| Compound | Case | Theory | Remark | Hf 4f7/2 BE (vs. E_vac of the adsorbate-free surface, one-point calibration to experiment) [eV] |
|---|---|---|---|---|
| pristine (001) facet of m-HfO₂ | surface Hf atom (bonded to 6 O; 0.8 Å below the adsorbate-free surface's top heavy atom) beside intact adsorbed AlMe2(OiPr), coverage 0.95 × 10¹⁴ cm⁻² | HSE06 ΔSCF on r²SCAN+rVV10 geometries | its lab check passed, but had no case like this; the surface is metastable, as it has a lower form; its calibration, in a metal, may not carry over; at best metastable, as a reacted form is lower; a bond of the surface opens; less sure for a transition metal in a compound | 22.09 |